* layer of adsorbed CN on Si-terminated hexagonal MoSi<sub>2</sub>(10-11), A = 1.07 nm²: RPBE//rev-vdW-DF2 (remark: not checked against measurements; the surface itself rearranges) mean energy of formation per adspecies at a surface density of 0.9 nm⁻², relative to CH<sub>4</sub>(g), NH<sub>3</sub>(g) and H<sub>2</sub>(g) 2.49 eV, mean energy of formation per adspecies at a surface density of 3.7 nm⁻², relative to CH<sub>4</sub>(g), NH<sub>3</sub>(g) and H<sub>2</sub>(g) 2.77 eV, mean energy of formation per adspecies at a surface density of 5.6 nm⁻², relative to CH<sub>4</sub>(g), NH<sub>3</sub>(g) and H<sub>2</sub>(g) 2.85 eV, mean energy of formation per adspecies at a surface density of 7.5 nm⁻², relative to CH<sub>4</sub>(g), NH<sub>3</sub>(g) and H<sub>2</sub>(g) 2.88 eV, mean energy of formation per adspecies at a surface density of 8.4 nm⁻², relative to CH<sub>4</sub>(g), NH<sub>3</sub>(g) and H<sub>2</sub>(g) 2.88 eV
* bare W(110), C atom (in C3H9Si; bonded to 3 H and Si, and to W of the surface; one of 2 alike) of the adsorbed product of the step SiMe3(NMe2) → SiMe3* + NMe2*, coverage 0.88 per nm²: RPBE ΔSCF on r2SCAN+rVV10 geometries (remark: not checked against measurements; the product may have lower forms) C 1s core-electron binding energy shift (ΔCEBE) from C with 3 H and one Si as bonded neighbours in an isolated DMATMS molecule, adsorbate-free work function added -1.00 eV
* CH<sub>3</sub>C(C)CH<sub>2</sub> adsorbed on the Mo/N-terminated (001) surface of β-Mo<sub>2</sub>N: rev-vdW-DF2 (remark: this method missed its lab check) E<sub>f</sub> (vs. CH<sub>4</sub>(g), H<sub>2</sub>(g)) 2.64 eV
* rutile-based superlattice of TiO<sub>2</sub> and GeO<sub>2</sub> layered parallel to the (100) plane, alternating layers 1 and 3 cation planes thick, mechanically free: HSE06 on r2SCAN+rVV10 geometries (remark: not checked against measurements) formation energy ΔE<sub>f</sub> with respect to 0.25 TiO<sub>2</sub> + 0.75 GeO<sub>2</sub>, both in the rutile structure 15.1 meV per formula unit
* lone Al adatom on pristine Si(100) (asymmetric dimers, p(2×2) periodicity): r2SCAN+rVV10 (remark: this method missed its lab check on barriers; a lower route may have been missed; may depend on the cell and k-mesh) ΔE<sub>hop</sub>, second easiest direction 0.670 eV
* atomic N adsorbed on hydroxylated monoclinic HfO2(-111), with 2.3 terminal OH, 2.3 bridging OH and 2.3 H2O per nm², surface coverage 0.76 /nm²: ωB97M-V//r2SCAN+rVV10 (remark: not checked against measurements; at best metastable, as a reacted form is lower in r2SCAN+rVV10; a bond of the surface opens) adsorption energy E<sub>ads</sub> (negative = exothermic) -1.37 eV, adsorption energy relative to ½ N<sub>2</sub> 3.63 eV
* wurtzite GaN with 16.7% Sc on the cation sublattice, fully relaxed, single Ga<sub>40</sub>Sc<sub>8</sub>N<sub>48</sub> SQS: r2SCAN+rVV10 ρ 5.614 g/cm³, effective polar phonon frequency (⊥ c) 548 cm⁻¹, effective polar phonon frequency (∥ c) 503 cm⁻¹
* a-In–Ga–Zn–O with cation ratio In:Ga:Zn = 4:1:1, In atom (bonded to 5 O and 1 H; to 5 O without the defect; 1.99 Å from the defect) at an O vacancy holding one H (charge -1; as H on metal; the missing O was bonded to 2 In and 1 Ga; nearest metals In at 1.7 Å, In at 1.8 Å, In at 2.1 Å, In at 3.0 Å and In at 3.6 Å): HSE06 on r2SCAN geometries (remark: such values missed their lab check, which had only other elements; a learned potential made the glass; it may ionize in a larger cell; metals trap two of the electrons, and in HSE06 such forms are almost never as stable as charge +1) indium-115 quadrupolar coupling C_Q -148 MHz
* pair of neutral B and Pt atoms in vacuum, lowest-energy state found, with respect to the isolated atoms: scalar-relativistic CCSD(T) (remark: not checked against measurements; lacks spin-orbit coupling, which matters here) pair potential V(r) at r = 1.4 Å -1.667 eV, pair potential V(r) at r = 1.5 Å -3.922 eV
* gaseous V(OiPr)2⁺, triplet, cation of: diisopropoxovanadium: ωB97X-D3(BJ) center–ligand internuclear distance R(V–O) 1.711 Å, O–V–O angle 176 degrees
* aqueous substitution reaction between H<sub>2</sub>SO<sub>4</sub> and Ti(OH)<sub>3</sub>(NHTi(OH)<sub>3</sub>) yielding Ti(OH)<sub>3</sub>(OS(O)<sub>2</sub>(OH)) and Ti(OH)<sub>3</sub>(NH<sub>2</sub>), undissociated solutes at 1 mol L⁻¹ in pure water, no explicit solvent molecules: ωB97M-V/C-PCM//B3LYP-D4 (remark: checked against only a few measurements) ΔG at 25 °C -96.9 kJ mol⁻¹
* O interstitial in amorphous In-Ga-Zn-O (In:Ga:Zn = 2:1:3), O_a–O_b peroxo species when q = 0, r(O_a–In) = 2.09, 2.19 Å, r(O_b–In) = 2.20 Å, r(O_b–Zn) = 2.24 Å: DD-PBE0 (remark: a learned potential made the glass; not checked against measurements, and a related check on crystals missed; a single hole may be bound too weakly; one site in one model) trap depth E<sub>c</sub> − E<sub>t</sub> (0/-1) 1.12 eV, trap depth E<sub>c</sub> − E<sub>t</sub> (-1/-2) 1.42 eV, trap level E<sub>t</sub> − E<sub>v</sub> (0/-1) 1.94 eV, trap level E<sub>t</sub> − E<sub>v</sub> (-1/-2) 1.64 eV